Compound; Symmetry; System; Functional; Remark; Result
bare Cu(111); -; "reaction HfCl4 → HfCl3* + Cl* at a full inhibitor layer of benzotriazole (bound by benzotriazole → C6H4N3* + ½ H2; 4.7 per nm²), less one molecule per cell,, 1.48 nm² cell, gas at 10 Pa"; transition-state theory on r2SCAN+rVV10; "not checked against measurements; the inhibitors move aside, over an unknown barrier; the product can fall back, so it assumes a further step that takes 1 s; with estimated vibrations"; "log10 of the site-normalised net rate (s⁻¹) at 150 °C, parallel reactions not considered -13.8; log10 of the site-normalised net rate (s⁻¹) at 250 °C, parallel reactions not considered -11.0; log10 of the site-normalised net rate (s⁻¹) at 350 °C, parallel reactions not considered -9.6"
non-crystalline Ga-Zn oxide of metal composition Ga:Zn = 1:2; -; "O atom (neighbours Ga at 1.83 Å (which has 3 O), Zn at 1.95 Å (4 O), Zn at 2.01 Å (4 O); 3.25 Å from the defect) at an O vacancy (charge +1; the missing O was bonded to 1 Ga and 3 Zn; nearest metals Ga at 1.7 Å, Zn at 1.8 Å, Zn at 2.6 Å, Zn at 2.6 Å and Zn at 3.5 Å)"; HSE06 on r2SCAN geometries; "not checked against measurements; a learned potential made the glass; this form is never the stable one in HSE06"; "oxygen-17 isotropic hyperfine coupling (HFC) -43.6 MHz; oxygen-17 principal hyperfine parameter A of smallest magnitude -30.9 MHz; principal ¹⁷O hyperfine coupling constant of intermediate magnitude -31.6 MHz; oxygen-17 principal hyperfine parameter A of largest magnitude -68.2 MHz"
lutetium ruthenium boride (LuRu3B2); P6/mmm; -; r2SCAN; "not checked against measurements; the lattice has imaginary phonons at 295 K in one or more functionals"; "contribution of open sheets to the total Fermi surface area 69 %; fraction of the total Fermi surface area in closed hole pockets 31 %"
amorphous indium gallium zinc oxide with an atomic ratio of In:Ga:Zn = 3:1:2; -; "O atom (bonded to 1 In, 1 Ga and 1 Zn; 3.01 Å from the defect) at an O vacancy (charge +2; the missing O was bonded to 2 In, 1 Ga and 1 Zn; nearest metals In at 2.1 Å, In at 2.3 Å, Ga at 2.4 Å, Zn at 2.9 Å and Ga at 3.3 Å)"; LAK on r2SCAN geometries; "such values missed their lab check; a learned potential made the glass; includes a lasting rearrangement of the glass"; C_Q(¹⁷O) 4.88 MHz
Al; Fm-3m; Fe on Al's site at the top of the slip by 1/6[11-2] on (111); r2SCAN; -; "magnetic moment of Fe at the site nearest the fault plane 2.35 μ_B; μ(Fe) far from the fault 2.31 μ_B"
gas-phase reaction PdCl2 → PdCl + Cl; -; -; a collision-limit estimate on r2SCAN-D4//PBE0-D3(BJ); "not checked against measurements; spin-orbit coupling is treated only roughly; the program warned about an electronic state"; "maximum possible log10 k∞ at 200 °C, k∞ in s⁻¹ -12.8; maximum possible log10 k∞ at 300 °C, k∞ in s⁻¹ -7.7; maximum possible log10 k∞ at 400 °C, k∞ in s⁻¹ -4.1"
thermal AB-cycle ALD of RuAl (A = RuO4, B = Al(C2H5)3) on Al-terminated RuAl(100); -; doses: 10 Pa for 2 s then 100 Pa for 10 s, with 5 s purges; a mean-field microkinetic model on rev-vdW-DF2 (worse than guessing on published processes); "this model missed its lab check; saturation is unsure, as dense layers rebuild the surface; no growth of RuAl, with solid Al2O3 favoured; that may be false, as this functional puts deposition too far uphill; the co-reactant alone keeps depositing its own metal"; "net Al GPC at 200 °C 0.00 atoms/nm²; net Ru GPC at 200 °C 0.00 atoms/nm²"
amorphous InGaZnO4 quenched at 270 K/ps; -; "O atom (bonded to 3 In and 1 Ga; 2.60 Å from the defect) at interstitial H (charge -1; as H on metal; nearest metals Ga at 1.7 Å, Ga at 1.8 Å, Ga at 2.5 Å, In at 2.8 Å and Ga at 3.2 Å)"; HSE06 on r2SCAN geometries; "such values missed their lab check; a learned potential made the glass; usually not the lowest form at this charge; includes a lasting rearrangement of the glass"; C_Q(¹⁷O) -2.56 MHz
molybdenum; Im-3m; Cl at a vacancy trap site, Cl adjacent to 9 Mo, relative to the vacancy-free host and Cl2 gas; r2SCAN; not checked against measurements; "E_sol (no ZPE) 3.18 eV; ZPE-corrected solution energy 3.20 eV"
aqueous cleavage of the Hf-O bond of Hf(OH)3-OY(OH)2(H2O) (a cluster model of doped or mixed HfO2) by F⁻; -; 3 additional explicit water molecules, 1 M etchant, pathway in which the metal first binds the incoming group; r2SCAN-D4/SMD//B3LYP-D4; "this method missed its lab check; the metal has fewer neighbors than in many solids, so may react far more easily than its film; the metal may hold too few waters; ωB97M-V's barriers on metals are below measured ones; forms with a further bridge, which can be much lower, were left out"; "ΔG‡(25 °C, largest rise from reactants or any earlier minimum) 51.6 kJ mol⁻¹; decadic logarithm of the Eyring–Polanyi rate per bond in s⁻¹ at 25 °C with etchant at 1 mol dm⁻³ 3.8"
Cu on Mo's site in amorphous MoN; -; mean over sites; RPBE on r2SCAN geometries; "not checked against measurements; a learned potential made the glass"; E_f of the substitutional defect relative to bulk Cu and bulk Mo 1.75 eV
CH3CH2CH2CH3/Co(0001); -; -; rev-vdW-DF2; this method missed its lab check; "energy of adsorption (negative = exothermic) -0.44 eV; formation energy w.r.t. CH4(g) + H2(g) 1.51 eV"
gas-phase reaction Ag(iPr-amd) + H2O → Ag(OH) + HiPr-amd; -; iPr-amd: N,N'-diisopropylacetamidinato; transition-state theory on CCSD(T)//PBE0-D3(BJ); "not checked against measurements; the saddle lies below the separated products; the reactants first form a complex; the barrier from the reactants' complex may be much higher"; "log10 of the pseudo-first-order rate coefficient (s⁻¹) at 200 °C under 100 Pa of the co-reactant 0.7; log10 of the pseudo-first-order rate coefficient (s⁻¹) at 300 °C under 100 Pa of the co-reactant 2.0; log10 of the pseudo-first-order rate coefficient (s⁻¹) at 400 °C under 100 Pa of the co-reactant 2.9"
amorphous indium gallium zinc oxide with an atomic ratio of In:Ga:Zn = 1:1:2; -; "O atom (bonded to 1 In and 2 Ga; 2.82 Å from the defect) at interstitial H (charge +1; as a hydroxyl; nearest metals Ga at 2.3 Å, Zn at 2.4 Å, Ga at 2.7 Å, Zn at 2.9 Å and Ga at 3.6 Å)"; LAK on r2SCAN geometries; "such values missed their lab check; a learned potential made the glass"; C_Q(¹⁷O) 4.54 MHz
NH2 adsorbed on AlN(0001), with NH2 on three in four of the top Al atoms and NH3 on the rest; -; 1.00 intact molecules per nm²; r2SCAN+rVV10; the slab has an unscreened polarization field; "net Bader charge of the adsorbate -0.06 e; adsorption-induced vacuum level shift -0.09 eV; absolute Hirshfeld spin moment of the adsorbate 0.90 μ_B"
the Mo2N (fcc metal with ordered N in half of its octahedral holes)(001) / bcc Mo(110) junction; -; listed from the bottom up, matched at 3:8 surface cells, strained by up to 2.4%, each crystal's close-packed rows turned from the last one's by 8°; PBEsol; "the same calculation in r2SCAN missed its lab check; an idealized interface"; work of adhesion (W_adh) between the lower Mo2N slab and the upper molybdenum slab 3.91 J m⁻²